According to r2SCAN, monoclinic TiPd₂Au₄ (space group C2/m) has a density of states within about 0.2 eV of the Fermi level of 0.479 states/eV per atom.